| crystal | space group | case | theory | remark | result |
|---|---|---|---|---|---|
| β-Si3N4(0001) covered with NH2 (6.0 nm⁻²) and NH (6.0 nm⁻²) | - | band of the torsion of NH2 bonded to Hf (mixed with the wag of NH2 bonded to Hf; one mode per cell) at the reacting site before the step N-HfCl(NH2)2* + NH3 → N-Hf(NH2)3* + HCl (earlier: HfCl4 binds at N-H and loses Cl as HCl, then NH3 replaces the grafted group's Cl with NH2, releasing HCl (twice)), 1.5 nm² cell | GGA-PBEsol | not checked against measurements; less sure, as it couples to atoms that were held | IR intensity per cell with the field normal to the surface 25 km/mol |
| zinc-blende InP | No. 216 | cadmium–cadmium complex (Cd_In–Cd_In), charge -1, spin 1/2, about C2v symmetry, nucleus: P with 2 In at 2.52 Å and 2 Cd at 2.60 Å, with the most spin | DD-PBE0 on HSE06 geometries | probably depends on the cell's size | spin density integrated over the atom's Voronoi cell 0.249 electrons |
| OH-covered bixbyite In2O3(111), bridging OH site density 3.4 per nm² | - | reaction (O)2InMe* + H2O → (O)2In(OH)* + CH4 (co-reactant's ligand exchange; following O-H* + InMe3 → O-InMe2* + CH4 and then O-H* + O-InMe2* → (O)2InMe* + CH4; the grafted In is bonded to three O of the surface), 1.78 nm² cell | HSE06-D3(BJ)//r2SCAN+rVV10 | r2SCAN+rVV10 missed its lab check on barriers; the barrier may be largely the molecule's release from another site | transition-state energy relative to the adsorbed state 2.00 eV; transition-state energy relative to the separated reactants 1.07 eV; Ea,rev (from adsorbed products) 1.42 eV |
| clean (10-10) facet of AlN | - | ordered monolayer of the carboxylic acid C7H6O2 (R-COOH → RCOO* + H*, R = phenyl, H* on a surface anion), 2.59 molecules per nm², 2 per cell | rev-vdW-DF2 | this kind of calculation missed its lab check; such tilts were far too large | average tail tilt angle from the surface normal 45 ° |
| In on Si's site near the interface of Si3N4 on Si(001) | - | 3.9 Å into the Si from interface 1 | r2SCAN meta-GGA | one site in one model; shallow levels aren't counted | most stable defect charge state with the Fermi energy at the top of the silicon valence band 0.00 e; q at EF = E_CBM of Si -1 e |
| cubic BAs | F-43m | Rh on B's site | r2SCAN meta-GGA | - | QTAIM charge of the Rh atom with the defect in the +2 charge state -0.19 e; QTAIM charge of the Rh atom with the defect in the 0 charge state -0.29 e; QTAIM charge of the Rh atom with the defect in the -1 charge state -0.38 e |
| A-La2O3 | - | hydrogen–nitrogen complex (H_i–N_O), charge +1, spin 1/2, on the O site with 6 La at a mean 2.73 Å, about C1 symmetry, nucleus: La with 6 O at 2.30 to 2.78 Å and 1 N at 2.78 Å, 2.78 Å from the atom with the most spin | HSE06 hybrid DFT | this charge is never the stable one; the isotropic part lacks core polarization | isotropic hyperfine constant a_iso of ¹³⁹La 14.5 MHz; anisotropic ¹³⁹La hyperfine coupling constant b (A∥ = a + 2b) 19.7 MHz |
| N_O-H complex near the a-HfO2/a-In2O3 interface | - | 0.6 Å into the amorphous In2O3 from interface 1 | r2SCAN meta-GGA | one site in one model; includes a wider rearrangement of the stack; a lower state of another sort isn't counted; the passivant doesn't stay bonded at the defect; an unsure charge correction; its depth differs with its charge; not checked against measurements | hydrogen binding energy with respect to interstitial H 4.9 Å into amorphous In2O3 (positive = bound), Fermi level at the valence-band maximum of amorphous In2O3 -0.39 eV; Eb (positive if bound) vs. interstitial H 4.9 Å into amorphous In2O3, EF at mid-gap of amorphous In2O3 -0.39 eV; binding energy (positive if bound) relative to interstitial H 4.9 Å into the amorphous In2O3, Fermi level at the CBM of amorphous In2O3 -0.39 eV |
| F at an O vacancy near the interface of a HfO2/SiO2 stack on Si(001) | - | 0.1 Å into the amorphous SiO2 from interface 1, the upper (001) face of Si against SiO2 | HISS | one site in one model; the same calculation in HSE06 missed its lab check | +1/-1 trap level above the silicon valence band edge 1.18 eV |
| polar orthorhombic (Pca21) ZrO2 with Ca on 6.25% of the cation sites and Mo on 6.25% of the cation sites | - | stress-free, one quasi-random Zr28Ca2Mo2O64 cell, single domain, axis 1 the long one and 3 along the polarization as counted from fluorite | HSE06 hybrid DFT | not checked against measurements; uncertain, as one strain is very soft | piezoelectric tensor component d33 -3.4 pm/V; piezoelectric tensor component d31 -13.3 pm/V; piezoelectric tensor component d32 -4.4 pm/V; piezoelectric tensor component d15 -9.3 pm/V; piezoelectric tensor component d24 8.7 pm/V |
| low quartz (SiO2) | - | nitrogen–gallium complex (N_O–Ga_Si), in its lowest form at each charge | DD-r2SCAN | not checked against measurements | defect relaxation volume for q = 0 14.9 Å³ |
| In-Zn-O in the amorphous phase (In:Zn at. ratio 1:2) | - | In atom (bonded to 5 O; 3.71 Å from the defect) at an O vacancy holding two H (charge 0; as two H on metals; the missing O was bonded to 2 In and 1 Zn; nearest metals Zn at 1.8 Å, In at 1.9 Å, In at 2.4 Å, In at 3.1 Å and Zn at 3.6 Å) | r2SCAN meta-GGA | not checked against measurements; a learned potential made the glass; with the core hole its sign may differ | In 1s binding energy shift without final-state effects, relative to the In average in the defect-free film 0.30 eV; initial-state In 1s core-level binding energy shift relative to the same atom in the defect-free structure 0.09 eV |
| Mo | No. 229 | random substitution of molybdenum by iodine, 3.0 per 100 lattice sites | r2SCAN on PBEsol geometries | - | rough proportion of the projected density of states (PDOS) at the Fermi energy due to molybdenum 99 %; rough proportion of the projected density of states (PDOS) at the Fermi energy due to iodine 1 % |
| GaInZnO4 | No. 160 | vacant O lattice site, ordered model, (3 Ga + 1 Zn)-coordinated O site, neutral | HSE06 (partly with r2SCAN force constants) + T-matrix | not checked against measurements; the real, disordered material conducts heat much less well; a lower structure may have been missed; this charge state may not be the stable one | lowest resonance frequency of phonon scattering from scattering phase shifts, sharp and broad resonances alike 3.5 THz |
| ferroelectric orthorhombic HfO2 | - | tantalum–carbon complex (Ta_Hf–C_O), charge 0, spin 1/2, on the O site with 3 Hf at a mean 2.10 Å, about C1 symmetry, nucleus: Hf with 6 O at 2.04 to 2.27 Å and 1 C at 2.24 Å, 2.24 Å from the atom with the most spin | DD-PBE0 on HSE06 geometries | hardly checked against measurements for such a metal; this charge is never the stable one; the electron may be partly the host's own; the isotropic part lacks core polarization | Hf-177 isotropic HFCC -11.1 MHz; axial part (A∥ − A_iso)/2 of the ¹⁷⁷Hf hyperfine tensor 0.87 MHz |
| aqueous reaction in which the HO2⁻ anion oxidizes the germanium–silicon bond of the SiGe model cluster GeH(SiH3)(OH)-SiH3 | - | 3 further explicit waters, etchant at 1 mol/L, multistep oxidation | LC-ωPBE-D3(BJ)/SMD//B3LYP-D4 | this method missed its lab check; ωB97M-V's barriers for Ge and SiGe are far above those from measured etch rates | ΔG‡(25 °C, largest rise from reactants or any earlier minimum, incl. off-path) 67.5 kJ mol⁻¹ |
| o-HfO2 (Pca2_1) anion-doped with Se on 3.12% of the anion sublattice | - | stress-free, Hf32O62Se2 cell, single domain, axis 1 the long one and 3 along the polarization as counted from fluorite | r2SCAN meta-GGA | not checked against measurements | piezoelectric constant e33 -1.42 C/m2; piezoelectric constant e31 -1.59 C/m2; piezoelectric constant e32 -1.82 C/m2; piezoelectric constant e15 -0.27 C/m2; piezoelectric constant e24 0.61 C/m2 |
| the product complex of the gas-phase ligand exchange SiCl3CH2CH3 + Zn(C2H5)2 → SiCl2(CH2CH3)2 + Zn(C2H5)Cl | - | singlet | ωB97X-D3(BJ) | - | Si–Cl separation for the bond that undergoes scission in the reaction 3.96 Å; Mayer bond order (MBO) of the Si–Cl bond cleaved during the reaction 0.00; Zn–C separation for the bond that undergoes scission in the reaction 4.37 Å; Mayer bond order (MBO) of the Zn–C bond cleaved during the reaction 0.00; r(Si–C) for the bond made in the reaction 1.84 Å; Mayer bond order for the silicon–carbon bond established in the course of the reaction 1.17 |
| pristine Ru(0001) | - | band of the symmetric N-H stretch of NH2 bonded to two Ru (one mode per cell) at the reacting site before the step NH2* → NH* + H* (earlier: NH2 is adsorbed alone), 1.0 nm² cell | GGA-PBEsol | - | average length of the bonds undergoing the stretching vibration 1.027 Å |
| interfacial Cl in the Cu(111)/Al2O3(0001) coincidence interface (alpha polymorph of Al2O3, O-terminated) | - | one solute atom per 0.72 nm², matched at 13:4 surface cells, rotated by 13.9°, Al2O3 strained by -4.2% and -4.2% | RPBE | the same calculation in r2SCAN missed its lab check; an idealized interface, with no sites tried inside the Al2O3; the host has moments that may be an artifact; the conductor would break within itself first; the fracture surfaces are metastable; the bare oxygen-rich face may have a lower form | Δ(2γ_int) per solute atom in the Rice-Wang model, solute on the Cu fracture surface (negative = embrittling) -3.04 eV |
| pre-reaction complex of the gas-phase protolysis RhCl3 + HN(CH3)2 → Rh(N(CH3)2)Cl2 + HCl | - | singlet | ωB97M-V//ωB97X-D3(BJ) | not checked against measurements; a ground state's spin is unsure | ΔH_298 with respect to the isolated reactants -187.5 kJ mol⁻¹ |
| α-Al2O3 | No. 167 | tantalum interstitial defect (Ta_i), net spin 1 μB at charge +2 and 2 μB at charge +1 | DD-r2SCAN + one-dimensional multiphonon theory with HSE06 coupling | one charge is never the lowest (negative U); other routes probably dominate; such values missed their lab check badly, and real capture can be far faster | direct non-radiative multiphonon capture cross-section for electrons at 300 K, defect initially in charge state +2 8.3e-24 cm² |
| amorphous In-Ga-Zn-O (In:Ga:Zn = 1:2:1) | - | O atom (bonded to 2 Ga and 1 Zn; to 2 Ga and 2 Zn without the defect; 2.73 Å from the defect) at an O vacancy holding two H (charge +2; as one H on metal and a hydroxyl; the missing O was bonded to 2 Ga and 1 Zn; nearest metals Ga at 1.6 Å, Zn at 2.7 Å, Ga at 2.8 Å, Ga at 2.8 Å and Ga at 3.1 Å) | HSE06 on r2SCAN geometries | such values missed their lab check; a learned potential made the glass | ¹⁷O quadrupole coupling constant (C_Q) 3.96 MHz |
| stibnite Sb2S3 | Pnma | interstitial Ni, in the growth that favours it most, with chemical potentials relative to the elements of -0.58 eV for Ni | r2SCAN+rVV10 with HSE06 band edges | a lower state may be missing; not checked against measurements | formation energy at the VBM for charge state +4 -0.90 eV; formation energy at the VBM for charge state +3 -0.97 eV; formation energy at the VBM for charge state +1 0.02 eV; formation energy at the VBM for charge state 0 0.96 eV; formation energy at the VBM for charge state -1 2.53 eV; formation energy at the VBM for charge state -2 3.53 eV |